monoclinic Au2Pd4Zn3 (space group C2/m, #12) | r²SCAN | Bader volume averaged over Pd sites: 16.3 Å3 | Bader volume averaged over Au sites: 18.1 Å3 | Bader volume averaged over Zn sites: 10.9 Å3
hexagonal CoIn2Zr6 (space group P-62m, #189) | r²SCAN | normalized volume derivative of the magnetic moment, (V/M)(dM/dV): 0.75 | bulk modulus under hydrostatic loading: 105 GPa
La3RhIr2Sn3 (space group P-62m) | r²SCAN | product of resistivity and electron mean free path along the least favourable axis: 26.6 ×10⁻¹⁶ Ω m²
Mg2OSe (space group Pmmn) | r²SCAN | Bader volume averaged over Mg sites: 5.3 Å3 | Bader volume averaged over O sites: 15.9 Å3 | Bader volume averaged over Se sites: 33.7 Å3